Calculated properties

gaseous SiH2FCl, name: chlorofluorosilane
functional: CCSD(T)//ωB97X-D3(BJ)
remark: the ion is at best metastable
adiabatic electron affinity EA_ad: -0.27 eV